PBEsol on HSE06 geometries gives a pair made of manganese substituting for gallium and tin substituting for gallium in wurtzite gallium(III) nitride (P63mc, No. 186) (charge 0, spin 5/2, about C1 symmetry, nucleus: Ga with 4 N at 1.90 to 1.96 Å, 3.14 Å from the atom with the most spin) (remark: the isotropic part lacks core polarization) an A_iso(⁶⁹Ga) of 11.0 MHz and a ⁶⁹Ga anisotropic hyperfine parameter b (A∥ = a + 2b) of 0.62 MHz.